Relaxed structures from a DFT study of an O vacancy near the interface of Al2O3 on Ge(001)

They can include metastable forms and reference structures, such as a clean host or a free molecule. Learned potentials proposed many of the starting structures, and made any amorphous part.

A periodic cell (Al104Ge192H8O179, charge +2), relaxed in HSE06:
483
Lattice="11.3521 11.3521 0 -11.3521 11.3521 0 0.9681 0.4424 29.8057" pbc="T T T"
O -2.784 8.673 0.07
O 8.536 8.74 0.132
Ge -6.284 10.545 0.372
Ge 5.025 10.565 0.459
Ge -9.299 13.272 0.488
Ge 2.047 13.299 0.495
Ge -6.984 15.558 0.504
Ge 4.381 15.552 0.474
Ge -3.8 12.788 0.634
Ge -0.751 4.848 0.746
Ge 7.459 12.782 0.705
Ge -0.754 16.248 0.701
Ge 1.065 17.936 0.741
Ge 1.078 6.517 0.833
Ge -3.869 7.397 0.836
Ge 7.469 7.452 0.888
Ge -1.458 9.679 0.863
Ge -1.459 21.063 0.911
Ge 0.315 3.009 1.927
Ge -7.964 11.662 1.858
Ge 3.332 11.655 1.894
Ge -5.377 14.252 1.887
Ge 5.955 14.279 1.938
Ge 0.296 14.403 1.894
Ge 3.066 17.117 1.886
Ge 3.078 5.731 1.981
Ge -5.481 8.799 1.961
Ge 5.838 8.813 2.022
Ge -2.494 5.814 2.118
Ge 0.269 8.468 2.073
Ge -2.486 17.195 2.107
Ge 0.263 19.822 2.082
Ge -2.576 11.393 2.171
Ge 8.77 11.422 2.197
Ge -9.567 10.116 3.201
Ge 1.761 10.121 3.227
Ge -6.896 7.264 3.29
Ge 4.468 7.256 3.343
Ge -4.004 15.737 3.344
Ge -1.066 1.549 3.388
Ge -4.028 4.399 3.374
Ge -1.065 12.909 3.356
Ge 1.759 15.691 3.428
Ge 1.758 4.299 3.473
Ge -4.016 10.01 3.542
Ge -6.705 12.935 3.49
Ge 4.609 12.948 3.505
Ge -1.164 7.233 3.612
Ge 7.336 10.027 3.568
Ge -1.154 18.583 3.628
Ge -2.552 2.976 4.778
Ge -5.424 5.87 4.761
Ge -8.258 8.684 4.756
Ge 3.084 8.684 4.776
Ge -10.971 11.485 4.766
Ge 0.359 11.493 4.769
Ge -2.545 14.32 4.77
Ge -5.408 17.195 4.768
Ge 0.312 5.749 4.872
Ge -5.368 11.485 4.917
Ge 5.972 11.504 4.928
Ge -8.18 14.296 4.902
Ge 3.146 14.328 4.889
Ge 0.324 17.103 4.872
Ge -2.579 8.651 4.967
Ge -2.573 20.011 4.975
Ge -1.147 4.364 6.246
Ge 1.695 7.247 6.237
Ge -6.832 10.052 6.24
Ge -1.1 10.113 6.243
Ge 4.516 10.062 6.248
Ge -1.134 15.713 6.244
Ge -6.785 15.78 6.249
Ge 4.554 15.798 6.24
Ge 1.708 18.602 6.233
Ge -1.083 21.465 6.248
Ge -4.015 7.209 6.293
Ge -9.611 12.874 6.279
Ge -3.927 12.921 6.268
Ge 1.729 12.892 6.271
Ge 7.422 12.935 6.278
Ge -4.004 18.555 6.294
Ge 0.277 2.96 7.66
Ge -2.555 5.788 7.668
Ge 3.134 5.837 7.661
Ge -5.415 8.661 7.682
Ge 0.272 8.656 7.666
Ge 5.936 8.66 7.68
Ge -8.208 11.455 7.694
Ge -2.51 11.512 7.691
Ge 3.137 11.475 7.69
Ge 8.852 11.522 7.689
Ge -5.372 14.346 7.666
Ge 0.283 14.317 7.673
Ge 5.975 14.371 7.663
Ge -2.541 17.141 7.669
Ge 3.142 17.201 7.67
Ge 0.289 20.008 7.669
Ge -1.105 1.578 9.131
Ge -3.961 4.404 9.105
Ge 1.692 4.406 9.065
Ge -1.15 7.223 9.09
Ge 4.528 7.25 9.096
Ge -6.816 7.26 9.109
Ge -3.965 10.079 9.082
Ge 1.696 10.07 9.074
Ge 7.392 10.09 9.074
Ge -6.79 12.904 9.087
Ge -1.112 12.924 9.12
Ge 4.569 12.92 9.082
Ge -3.945 15.737 9.09
Ge 1.711 15.763 9.076
Ge -1.139 18.584 9.093
Ge 1.708 21.412 9.09
Ge 3.072 2.94 10.48
Ge 0.29 5.822 10.528
Ge 5.986 5.831 10.459
Ge -5.361 5.863 10.492
Ge -2.57 8.641 10.515
Ge 3.082 8.653 10.496
Ge 8.79 8.666 10.51
Ge -5.349 11.515 10.53
Ge 0.325 11.507 10.501
Ge 6.009 11.531 10.529
Ge 11.685 11.499 10.51
Ge -2.548 14.327 10.53
Ge 3.119 14.316 10.498
Ge 8.787 14.331 10.527
Ge 0.311 17.187 10.525
Ge 3.102 20.01 10.52
Ge 4.529 4.393 11.777
Ge 4.509 10.09 11.85
Ge 4.569 15.77 11.831
Ge -1.133 4.377 11.928
Ge 7.353 7.242 11.926
Ge -6.835 10.1 11.89
Ge -1.112 10.09 11.853
Ge 10.232 10.118 11.88
Ge -1.096 15.728 11.918
Ge 1.703 1.535 12.012
Ge -4.001 7.264 11.99
Ge 1.677 7.282 11.974
Ge -3.924 12.916 11.992
Ge 1.722 12.894 11.975
Ge 7.432 12.923 12.015
Ge 1.696 18.634 11.983
Ge 3.158 5.77 13.232
Ge -2.521 5.819 13.346
Ge 5.853 8.669 13.283
Ge -5.478 14.378 13.256
Ge 5.955 14.433 13.318
Ge -2.509 17.179 13.285
Ge 3.187 17.157 13.272
Ge 0.138 2.861 13.409
Ge -5.464 8.742 13.362
Ge 0.252 8.775 13.382
Ge 3.158 11.447 13.383
Ge -8.181 11.455 13.434
Ge -2.426 11.458 13.358
Ge 8.929 11.493 13.411
Ge 0.273 14.289 13.399
Ge 0.275 20.135 13.365
Ge 1.685 4.348 14.556
Ge 7.329 10.08 14.599
Ge -3.941 15.69 14.612
Ge 4.475 7.189 14.73
Ge -1.216 7.371 14.747
Ge -4.036 10.226 14.71
Ge 4.672 12.862 14.702
Ge 1.811 15.713 14.677
Ge -1.156 18.675 14.697
Ge -6.691 12.889 14.809
Ge 7.475 15.711 14.805
Ge 4.491 18.595 14.763
Ge 1.698 10.126 14.913
Ge -1.048 12.836 14.934
Ge 1.651 21.524 14.926
Ge 10.098 12.958 15.127
Ge 0.375 5.917 15.843
Ge 6.287 6.04 15.939
Ge 0.45 17.311 15.887
Ge 2.916 2.793 15.991
Ge -5.09 6.097 16.02
Ge 8.541 8.568 16.034
Ge 6.445 11.845 15.974
Ge -2.957 13.95 15.98
Ge -2.849 8.674 16.125
Ge -4.755 12.133 16.108
Ge 3.111 14.136 16.082
Ge 2.796 8.313 16.187
Ge 2.854 19.794 16.18
Ge 7.938 13.824 16.379
Ge 0.527 0.411 16.574
Ge 0.656 11.736 16.574
O 7.477 7.189 16.675
O -3.99 7.362 16.738
O 1.511 7.029 16.84
O 1.555 18.512 16.849
H -0.309 5.202 17.026
O 1.696 1.886 17.067
O 1.807 13.22 17.087
H -0.24 16.658 17.087
H 5.89 11.462 17.33
O -2.279 14.848 17.325
O 9.106 9.492 17.368
O 6.399 14.529 17.355
O 3.335 3.658 17.502
O 3.597 9.015 17.527
O -7.667 9.201 17.484
O -2.34 9.547 17.512
H -5.104 11.622 17.505
O 3.564 14.916 17.631
O 5.741 5.788 17.651
O 5.764 17.213 17.738
O -5.332 14.33 17.801
O 0.337 10.956 18.061
O 8.712 13.66 18.057
Al -6.437 15.598 18.136
O 0.361 22.367 18.115
O 6.5 9.099 18.165
O -4.869 9.22 18.448
Al 5.274 15.579 18.393
Al 6.655 7.312 18.513
Al 1.929 14.516 18.544
Al 1.774 3.121 18.576
Al 0.953 6.738 18.608
Al -4.79 7.361 18.594
Al 1.104 18.257 18.609
Al 4.832 9.098 18.708
Al -6.594 9.21 18.822
Al -1.604 14.335 18.814
O 0.147 14.617 18.817
O 1.669 5.078 18.864
O 1.742 16.571 18.911
O 0.033 3.036 19.007
Al 8.372 9.364 18.977
Al 7.071 13.766 18.956
Al -3.038 9.331 19.141
O 5.791 12.628 19.101
O 1.187 8.305 19.199
Al -4.576 13.653 19.192
O -2.821 13.12 19.258
O -0.484 17.729 19.328
O 1.397 19.787 19.288
O -0.628 6.146 19.353
Al 0.297 9.797 19.436
O -3.16 18.907 19.356
Al 0.367 21.191 19.447
O -3.266 7.515 19.481
O -6.356 7.638 19.599
O 5.145 7.601 19.601
Al 9.845 13.531 19.577
O 4.396 4.64 19.737
O 6.626 15.297 19.711
O 4.374 16.068 19.838
O -1.264 20.536 19.831
O -1.316 9.069 19.866
O 4.542 10.342 19.92
Al -0.008 16.097 19.936
O 7.701 10.626 20.032
Al -0.148 4.544 20.075
Al 6.044 11.326 20.135
O -5.404 12.535 20.136
O 2.497 2.957 20.229
O -6.923 10.297 20.168
O 2.472 14.376 20.234
O -4.437 15.066 20.288
O -1.656 15.409 20.283
Al -1.551 18.837 20.326
Al 2.708 4.861 20.35
Al -1.565 7.368 20.35
O -3.574 10.592 20.385
O 8.092 13.248 20.357
Al 2.745 16.256 20.393
O 1.514 10.62 20.642
O 10.212 12.036 20.601
O -1.569 3.708 20.729
O -0.898 11.63 20.667
Al -2.545 12.035 20.671
Al -5.308 10.983 20.788
O 1.311 22.069 20.808
O 3.041 6.478 21.12
Al 3.203 10.403 21.086
Al -5.875 15.694 21.089
Al 5.646 15.692 21.119
O 3.011 17.851 21.227
O 1.088 4.919 21.315
Al 4.645 7.434 21.319
Al -8.335 10.415 21.277
Al -3.007 14.97 21.317
Al 4.578 18.775 21.312
Al 8.363 11.656 21.433
O 1.045 16.343 21.352
Al 8.427 14.442 21.637
O 5.672 5.967 21.695
O -0.156 7.304 21.73
Al 0.461 11.643 21.673
Al 11.53 11.808 21.735
O 5.684 17.366 21.67
O 6.357 11.729 21.846
Al 2.792 13.673 21.844
O -2.54 18.397 21.811
O -0.144 18.797 21.792
Al 2.688 2.345 21.931
Al 1.449 6.567 21.94
O -2.565 6.997 21.887
O -2.785 13.312 21.946
Al 1.391 17.995 21.899
O 3.59 8.919 22.013
O 3.534 11.954 21.991
O 4.624 14.546 22.05
O -6.837 14.661 22.108
O -5.297 8.316 22.191
O 6.277 8.275 22.193
O -8 11.94 22.223
O 3.35 20.236 22.174
Al -4.269 6.87 22.281
O 1.054 13.162 22.299
Al -4.194 18.035 22.337
O 0.919 1.915 22.364
O 7.304 15.557 22.362
O -3.59 16.031 22.533
O -5.455 10.866 22.553
O 8.78 13.003 22.62
O 8.406 10.291 22.764
Al 5.043 11.958 22.985
Al -1.262 7.091 23.077
Al -1.336 18.504 23.073
Al 6.808 9.591 23.234
O 0.295 10.691 23.159
O 11.157 10.926 23.239
Al -6.699 11.736 23.44
O 2.61 14.606 23.435
O 2.583 3.199 23.559
O 1.717 6.68 23.609
Al -5.603 9.28 23.63
O 1.78 18.259 23.634
O 5.226 10.344 23.727
Al -2.528 13.171 23.729
Al 3.945 9.038 23.762
Al 4.327 14.746 23.795
Al 2.903 19.688 23.825
Al -7.041 14.781 23.867
O -4.028 6.427 23.987
O -2.322 11.479 24.005
Al 0.935 14.004 23.963
Al 0.889 2.676 24.09
Al -1.176 10.249 24.068
Al 9.677 10.26 24.072
Al 7.104 15.907 24.113
O -3.961 17.852 24.096
O -1.296 8.475 24.175
O -1.052 14.18 24.162
Al -4.152 15.977 24.181
O -0.913 17.14 24.164
O -1.384 19.801 24.239
O -0.975 5.806 24.291
O 4.845 13.117 24.31
Al 8.831 13.195 24.329
O 4.482 7.585 24.446
O -6.523 13.163 24.417
O 4.451 19.014 24.358
O -1.094 2.901 24.463
O -3.893 14.055 24.464
O -5.987 16.099 24.531
O 5.282 16.11 24.485
O -6.669 10.362 24.6
Al 1.26 10.922 24.626
O 7.337 14.12 24.618
O 2.244 21.129 24.627
O 2.742 9.995 24.704
Al 0.768 17.306 24.726
Al 0.898 22.258 24.674
Al 0.786 5.909 24.757
O -4.407 9.01 24.97
O 7.138 9.096 24.979
O 1.388 12.611 25.046
O 1.283 1.216 25.089
O 8.946 11.598 25.062
O 0.872 15.593 25.087
O 0.862 4.225 25.203
Al -1.373 15.637 25.232
Al -1.43 4.397 25.425
Al -3.742 7.386 25.444
Al 4.921 17.664 25.419
Al 4.953 6.311 25.474
Al 7.651 7.462 25.511
O -0.119 10.167 25.566
O -3.214 4.729 25.688
O -3.12 15.965 25.665
O -0.342 21.46 25.654
Al -0.64 8.22 25.967
Al -0.671 19.637 26.007
Al -7.825 10.061 26.072
Al 5.17 12.811 26.069
O 0.691 18.384 26.107
O 0.68 6.989 26.162
Al -6.234 12.825 26.174
O 6.561 11.731 26.284
Al -4.012 14.48 26.255
O -2.326 7.657 26.421
Al -4.887 10.016 26.398
Al 6.456 9.977 26.405
Al 3.308 10.11 26.436
Al 7.271 14.618 26.37
O -5.045 6.795 26.505
O -4.78 11.782 26.465
O -7.677 11.872 26.489
O 3.736 11.909 26.51
O -2.292 18.981 26.516
O 6.349 6.844 26.567
O 2.747 14.435 26.626
O 3.745 17.188 26.632
O 2.755 3.043 26.691
O 3.778 5.84 26.715
Al 8.373 11.713 26.812
Al -9.278 12.738 26.814
Al 2.142 12.775 26.795
O -5.679 14.361 26.78
O 5.602 14.357 26.804
O 2.935 19.8 26.799
Al 0.94 15.151 26.889
O -0.876 15.316 26.902
Al 0.902 3.824 26.979
O 2.788 8.484 27.006
O 4.912 9.577 27.04
O 8.479 13.539 26.968
O -0.911 4.082 27.078
O -6.383 9.612 27.143
O 1.671 10.953 27.203
O -2.964 13.56 27.24
Al 2.178 18.189 27.231
O 1.581 22.32 27.219
Al 2.176 6.811 27.287
O 7.944 9.972 27.417
Al -0.142 10.637 27.436
O 0.547 2.179 27.526
O -3.476 9.948 27.517
O 0.583 13.483 27.465
Al -0.149 21.954 27.517
Al 3.459 4.317 27.61
O -0.662 8.955 27.611
Al -3.287 11.809 27.603
O -1.47 11.763 27.576
Al 3.475 15.673 27.575
O 9.936 11.784 27.676
O -0.621 20.256 27.728
Al -1.208 13.656 27.754
Al 10.113 13.664 27.82
O 1.776 16.433 27.799
O 1.783 5.075 27.862
Al -2.367 8.644 27.997
Al 9.003 8.668 28.048
Al -4.982 6.778 28.318
Al 6.392 6.813 28.366
Al 3.917 19.999 28.386
Al 3.875 8.582 28.5
H -5.816 10.552 28.824
O -3.364 7.417 28.915
H 5.533 10.496 28.928
Al -9.217 10.984 28.93
O -5.11 16.534 28.944
O 6.249 16.487 28.88
O 2.463 18.772 28.893
O 2.552 7.292 28.998
Al 2.103 11.026 28.981
O -8.755 12.673 28.963
O 2.582 12.699 28.963
O -3.36 18.817 28.974
O -6.174 7.694 29.093
H -0.378 16.421 29.136
H -0.361 5.04 29.172
O 5.239 7.775 29.152
O 0.381 10.805 29.282
O 3.944 15.101 29.338
O 3.953 3.738 29.361
O -3.866 12.034 29.438
O 0.423 22.147 29.355
O -8.04 9.908 29.456
O 3.26 9.915 29.461
O -1.578 13.937 29.485
O 9.569 14.004 29.473
O 7.29 12.114 29.696

A periodic cell (Al104Ge192H8O179, charge +1, net moment 1 μB), relaxed in HSE06:
483
Lattice="11.3521 11.3521 0 -11.3521 11.3521 0 0.9681 0.4424 29.8057" pbc="T T T"
O -2.793 8.701 0.057
O 8.527 8.746 0.076
Ge 5.015 10.562 0.436
Ge -6.336 10.559 0.456
Ge -9.3 13.285 0.484
Ge 2.04 13.306 0.527
Ge -6.97 15.584 0.472
Ge 4.372 15.552 0.536
Ge -3.891 12.789 0.645
Ge -0.758 4.875 0.741
Ge 7.46 12.782 0.684
Ge -0.761 16.237 0.744
Ge 1.074 6.548 0.813
Ge -3.882 7.442 0.837
Ge 7.464 7.453 0.827
Ge 1.063 17.922 0.793
Ge -1.466 9.704 0.851
Ge -1.474 21.065 0.862
Ge 0.306 3.026 1.912
Ge 3.334 11.649 1.895
Ge -8.023 11.651 1.893
Ge -5.379 14.296 1.908
Ge 0.302 14.404 1.94
Ge 3.063 17.118 1.948
Ge 3.077 5.748 1.954
Ge -5.5 8.807 2.002
Ge 5.838 8.805 1.992
Ge 5.965 14.269 1.955
Ge -2.507 5.84 2.108
Ge 0.25 8.483 2.072
Ge -2.571 11.436 2.147
Ge -2.509 17.21 2.105
Ge 0.242 19.839 2.075
Ge 8.775 11.426 2.177
Ge -9.6 10.124 3.229
Ge 1.754 10.123 3.231
Ge -6.883 7.264 3.333
Ge 4.467 7.261 3.334
Ge -1.066 1.556 3.382
Ge -4.023 4.408 3.379
Ge -1.067 12.908 3.382
Ge -4.021 15.765 3.365
Ge 1.76 4.311 3.456
Ge -4 10.035 3.535
Ge 7.338 10.02 3.542
Ge 4.614 12.935 3.511
Ge -6.728 12.955 3.481
Ge 1.758 15.688 3.471
Ge -1.17 7.24 3.614
Ge -1.171 18.596 3.621
Ge -2.55 2.979 4.783
Ge -5.42 5.862 4.788
Ge 5.935 5.861 4.785
Ge -8.268 8.69 4.771
Ge 3.083 8.686 4.774
Ge -10.991 11.492 4.785
Ge 0.361 11.492 4.785
Ge -2.555 14.334 4.777
Ge 0.313 5.754 4.864
Ge -5.375 11.502 4.904
Ge 5.977 11.488 4.921
Ge -8.19 14.309 4.903
Ge 3.157 14.315 4.909
Ge 0.308 17.116 4.878
Ge -2.579 8.667 4.969
Ge -2.584 20.016 4.976
Ge 1.696 7.245 6.239
Ge -6.831 10.066 6.239
Ge 1.699 18.604 6.243
Ge -1.137 4.368 6.251
Ge -4.008 7.218 6.3
Ge -1.097 10.112 6.258
Ge 4.518 10.058 6.252
Ge -9.615 12.883 6.284
Ge -3.935 12.927 6.271
Ge 1.732 12.887 6.288
Ge 7.418 12.923 6.274
Ge -1.141 15.72 6.253
Ge -6.791 15.784 6.257
Ge 4.562 15.785 6.261
Ge -4.008 18.564 6.306
Ge -1.099 21.465 6.258
Ge 0.283 2.964 7.674
Ge -2.547 5.794 7.675
Ge 3.132 5.837 7.671
Ge -5.417 8.668 7.685
Ge 0.276 8.651 7.678
Ge 5.934 8.661 7.693
Ge -8.208 11.465 7.698
Ge -2.514 11.516 7.695
Ge 3.142 11.467 7.702
Ge 8.839 11.515 7.699
Ge 0.279 14.319 7.678
Ge -5.374 14.35 7.676
Ge 5.98 14.35 7.677
Ge -2.547 17.143 7.681
Ge 3.133 17.193 7.673
Ge 0.277 20.008 7.678
Ge -1.113 1.574 9.126
Ge -3.943 4.386 9.103
Ge 1.705 4.403 9.086
Ge -1.145 7.224 9.111
Ge 4.529 7.247 9.104
Ge -6.818 7.252 9.101
Ge -3.966 10.082 9.09
Ge 1.7 10.062 9.087
Ge 7.387 10.081 9.094
Ge -6.788 12.907 9.102
Ge -1.115 12.925 9.126
Ge 4.565 12.911 9.105
Ge -3.945 15.735 9.104
Ge 1.706 15.759 9.087
Ge -1.143 18.58 9.11
Ge 1.704 21.414 9.086
Ge 3.095 2.945 10.512
Ge 0.299 5.816 10.543
Ge 5.985 5.829 10.469
Ge 3.088 8.644 10.509
Ge -2.571 8.652 10.531
Ge 8.785 8.651 10.536
Ge -5.342 11.52 10.546
Ge 0.322 11.502 10.503
Ge 6.008 11.52 10.547
Ge 11.674 11.5 10.502
Ge -2.547 14.324 10.545
Ge 3.098 14.304 10.516
Ge 8.807 14.326 10.545
Ge 0.303 17.176 10.542
Ge 5.988 17.186 10.469
Ge 3.097 20.001 10.508
Ge 4.561 4.397 11.822
Ge 4.564 15.759 11.829
Ge -6.838 10.084 11.874
Ge -1.125 10.118 11.876
Ge 4.506 10.084 11.868
Ge 10.232 10.119 11.883
Ge -1.091 15.71 11.946
Ge 1.689 1.529 12.002
Ge -1.092 4.35 11.958
Ge -4.001 7.219 11.959
Ge 7.348 7.219 11.956
Ge 1.689 7.269 11.985
Ge -3.914 12.916 12.02
Ge 1.691 12.889 12.003
Ge 7.439 12.918 12.021
Ge 1.697 18.629 11.983
Ge -2.513 5.791 13.331
Ge 3.169 5.766 13.264
Ge -5.485 8.668 13.311
Ge 5.853 8.663 13.3
Ge -5.414 14.407 13.312
Ge 5.94 14.409 13.316
Ge -2.513 17.142 13.324
Ge 3.179 17.14 13.272
Ge 0.258 8.776 13.359
Ge -8.206 11.441 13.392
Ge 3.138 11.435 13.391
Ge -2.394 11.514 13.416
Ge 8.951 11.509 13.421
Ge 0.275 20.133 13.365
Ge 0.206 2.865 13.472
Ge 0.209 14.241 13.463
Ge -3.997 10.099 14.592
Ge 7.332 10.101 14.583
Ge 1.795 4.307 14.659
Ge -1.171 7.326 14.705
Ge -6.699 12.855 14.717
Ge 4.643 12.857 14.714
Ge 1.796 15.688 14.659
Ge -1.174 18.685 14.69
Ge 4.467 7.202 14.754
Ge -3.885 15.686 14.774
Ge 7.476 15.678 14.781
Ge 4.485 18.563 14.778
Ge 1.642 10.153 14.91
Ge 1.667 21.506 14.921
Ge -1.229 12.993 15.135
Ge 10.139 12.953 15.161
Ge 0.414 5.896 15.84
Ge 0.417 17.284 15.847
Ge -5.076 6.053 16.003
Ge 6.264 6.062 15.987
Ge 8.533 8.603 16.024
Ge -4.911 11.841 15.969
Ge 6.439 11.852 15.968
Ge -2.812 8.599 16.056
Ge -8.254 14.125 16.116
Ge 3.092 14.142 16.103
Ge 2.776 8.359 16.156
Ge 2.813 19.741 16.197
Ge -3.44 13.828 16.367
Ge 7.945 13.811 16.37
Ge 0.601 0.394 16.603
Ge 0.567 11.788 16.553
O -3.916 7.271 16.698
O 7.434 7.276 16.667
O 1.514 7.052 16.834
O 1.486 18.472 16.858
H -0.309 5.218 17.021
H -0.293 16.606 17.036
O 1.785 1.867 17.109
O 1.759 13.26 17.088
H 5.924 11.483 17.344
O -2.283 9.509 17.414
O 9.088 9.523 17.368
H -5.408 11.497 17.362
O -5.001 14.481 17.363
O 6.388 14.473 17.365
O 3.585 9.133 17.457
O -7.782 9.126 17.553
O 3.573 14.889 17.645
O 3.569 3.529 17.657
O 5.791 5.845 17.715
O 5.791 17.183 17.726
O -2.662 13.687 18.034
O 8.718 13.656 18.047
O 0.355 10.972 18.053
O 0.455 22.247 18.1
O 6.472 9.179 18.209
O -4.881 9.164 18.268
Al -6.115 15.577 18.387
Al 5.261 15.55 18.381
Al -4.744 7.349 18.541
Al 6.592 7.369 18.521
Al 1.862 3.109 18.592
Al 0.999 6.745 18.595
Al 1.837 14.498 18.563
Al 0.988 18.098 18.592
Al 4.775 9.19 18.681
O 1.662 5.06 18.835
Al -6.569 9.175 18.766
O 1.692 16.447 18.837
Al -4.337 13.718 18.946
O 0.077 3.025 18.978
Al -2.999 9.364 19.032
Al 8.354 9.38 18.972
Al 7.066 13.729 18.96
O 0.055 14.441 18.964
O -5.512 12.474 19.123
O 1.27 8.314 19.19
O 5.801 12.595 19.205
O -0.596 6.196 19.337
O -0.609 17.563 19.33
O -3.218 7.561 19.42
Al 0.348 9.771 19.362
O -3.215 18.937 19.358
O 1.3 19.579 19.383
Al 0.398 21.084 19.445
Al -1.496 13.599 19.508
Al 9.881 13.559 19.528
O -6.287 7.639 19.59
O 5.05 7.685 19.555
O -4.806 15.243 19.723
O 6.618 15.265 19.712
O 4.347 4.797 19.807
O -1.276 9.142 19.831
O 4.364 16.07 19.819
O -1.269 20.498 19.813
O 4.448 10.392 19.93
Al -0.122 4.561 20.011
Al -0.154 15.94 20.024
O -6.87 10.305 20.098
O 7.725 10.643 20.056
O 2.505 2.984 20.249
O -3.622 10.594 20.162
Al 6.034 11.267 20.212
O 2.463 14.364 20.235
Al -1.553 7.424 20.326
Al -5.315 11.269 20.295
O 8.129 13.223 20.336
O -3.248 13.275 20.316
Al 2.716 16.24 20.347
Al -1.596 18.786 20.293
Al 2.702 4.896 20.352
O -1.09 12.102 20.514
O 10.282 12.042 20.561
O -1.565 3.726 20.659
O 1.354 10.705 20.664
O -1.598 15.123 20.652
O 1.377 22.013 20.772
O 2.935 6.566 21.072
Al 3.082 10.461 21.081
Al 5.626 15.694 21.101
Al -5.758 15.789 21.118
Al 4.496 7.49 21.234
Al -8.244 10.433 21.246
O 3.014 17.84 21.176
O 1.056 4.945 21.299
Al 8.56 11.658 21.345
Al -2.889 11.77 21.345
O 1.038 16.374 21.299
Al 4.574 18.772 21.27
Al 0.249 11.803 21.615
Al -2.964 14.512 21.571
Al 8.436 14.456 21.586
O 5.63 6.138 21.681
O -0.191 7.37 21.72
Al 11.625 11.788 21.673
O 5.683 17.373 21.657
O -2.581 7.002 21.843
Al 1.372 18.054 21.792
O -2.606 18.329 21.773
O -0.217 18.764 21.75
Al 1.386 6.596 21.92
Al -8.568 13.704 21.902
Al 2.717 13.702 21.857
O 3.507 8.981 22.003
O 6.257 11.514 21.983
O -4.975 11.763 21.953
O 3.434 11.983 22.021
O 4.604 14.566 22.049
O 6.238 8.52 22.107
O -7.828 11.979 22.079
O -6.817 14.701 22.059
O 3.338 20.21 22.117
O -5.318 8.327 22.243
O 1.006 1.868 22.345
Al -4.271 6.884 22.258
Al 7.047 6.984 22.262
O 0.963 13.252 22.306
O 7.302 15.548 22.328
O -4.097 15.613 22.301
O 8.809 13.017 22.571
O -2.502 13.081 22.554
O 8.487 10.338 22.678
Al 4.906 11.944 23.049
Al -1.393 18.477 23.036
Al -1.302 7.126 23.06
Al 6.755 9.873 23.099
O 0.048 10.887 23.142
Al -6.295 11.883 23.105
O 11.218 10.903 23.174
O 2.586 14.621 23.447
O 2.603 3.216 23.536
O 1.701 6.706 23.581
O 1.749 18.327 23.562
Al -5.683 8.899 23.843
Al 3.88 9.057 23.755
Al -7.024 14.792 23.816
Al 4.303 14.766 23.783
Al 2.891 19.726 23.778
O 5.121 10.377 23.862
O -3.926 17.814 23.929
Al 0.925 2.68 24.048
O -4.036 6.405 23.962
Al -1.418 10.28 24.01
Al 9.711 10.257 23.992
Al 0.909 14.056 24.015
O -6.367 10.437 24.082
Al 7.104 15.894 24.071
Al -4.24 15.957 24.063
O -0.977 5.811 24.243
O -1.374 8.476 24.187
O -0.928 17.154 24.16
O -1.377 19.807 24.175
O -6.453 13.185 24.3
Al -2.47 13.206 24.271
O 4.825 13.157 24.32
Al 8.861 13.193 24.281
O -1.064 2.895 24.411
O 4.443 7.588 24.391
O -1.015 14.26 24.412
O 4.412 19 24.424
O -3.959 14.145 24.508
O -6.031 16.129 24.524
O 5.273 16.11 24.484
Al 1.136 10.941 24.559
O 7.371 14.127 24.578
O 2.35 21.188 24.633
Al 0.945 22.283 24.6
Al 0.78 5.924 24.724
O 2.637 10.019 24.655
Al 0.777 17.338 24.669
O 7.14 9.128 24.838
O -2.344 11.537 24.908
O 8.987 11.585 24.998
O 1.362 12.619 25.038
O 1.294 1.226 25.074
O -4.439 8.815 25.095
O 0.943 15.665 25.113
O 0.851 4.236 25.176
Al -1.423 15.769 25.344
Al -1.39 4.389 25.377
Al 4.896 6.331 25.443
Al 7.625 7.474 25.371
Al -3.681 7.207 25.509
O -0.12 10.094 25.531
Al 4.911 17.601 25.479
O -3.19 4.747 25.648
O -3.186 16.079 25.63
O -0.254 21.444 25.599
Al -0.63 8.241 25.934
Al -0.682 19.63 25.94
Al -6.163 12.78 26.025
O 0.68 6.99 26.132
Al 5.18 12.829 26.068
O 0.677 18.384 26.073
Al -8.071 10.118 26.248
O -4.749 11.698 26.227
O 6.575 11.74 26.203
Al 6.427 9.982 26.274
Al -4.043 14.587 26.263
Al 7.313 14.611 26.331
Al -4.922 9.957 26.412
Al 3.271 10.15 26.377
O -7.651 11.904 26.385
O -2.324 18.988 26.413
O -5.036 6.663 26.543
O 6.335 6.875 26.467
O -2.272 7.566 26.456
O 3.728 11.946 26.489
O 2.744 3.088 26.68
O 3.758 5.87 26.718
Al -2.936 11.665 26.676
Al 8.385 11.688 26.74
O 2.753 14.467 26.658
O 3.708 17.202 26.676
Al -9.233 12.775 26.777
Al 2.127 12.808 26.765
O -2.783 13.497 26.755
O -5.657 14.278 26.796
O 5.666 14.352 26.801
O 8.514 13.513 26.901
Al 0.916 15.213 26.9
O 2.813 19.806 26.869
Al 0.904 3.826 26.958
O -0.908 4.052 27.041
O 2.764 8.514 26.971
O -6.49 9.616 27.034
O 4.891 9.603 26.956
O -0.882 15.443 26.983
O 1.688 10.984 27.2
O 1.677 22.284 27.191
Al 2.148 6.841 27.27
O -3.376 9.952 27.332
O 7.919 9.964 27.323
Al 2.115 18.188 27.268
Al -0.084 10.588 27.41
O 0.574 13.546 27.439
O 0.569 2.16 27.498
O -1.358 11.758 27.52
Al -0.116 21.926 27.453
Al 3.427 4.356 27.624
O -0.634 8.928 27.61
O 9.961 11.75 27.6
Al 3.418 15.706 27.643
Al -1.213 13.644 27.701
O -0.647 20.245 27.659
Al 10.129 13.632 27.776
O 1.754 5.096 27.857
O 1.74 16.458 27.856
Al -2.344 8.644 27.971
Al 8.97 8.665 27.957
Al 6.383 6.825 28.278
Al -4.974 6.758 28.35
Al 3.874 8.615 28.442
Al 3.872 19.973 28.401
O -3.38 7.463 28.913
H -5.813 10.485 28.921
H 5.551 10.507 28.889
O -8.739 12.684 28.942
O -5.138 16.546 28.869
O 2.479 18.727 28.941
O -3.364 18.814 28.906
O 2.542 7.326 28.975
O -6.163 7.726 29.048
Al -9.22 11.009 28.954
Al 2.122 11.047 28.976
O 2.554 12.729 28.988
O 6.273 16.497 28.973
O 5.242 7.794 29.067
H -0.374 5.051 29.172
H -0.377 16.382 29.181
O 0.407 10.784 29.273
O -1.824 13.961 29.333
O 0.416 22.137 29.291
O 3.942 3.76 29.358
O -8.072 9.898 29.448
O 3.29 9.939 29.434
O 9.569 13.966 29.426
O 3.931 15.125 29.373
O -4.066 12.097 29.686
O 7.287 12.113 29.689
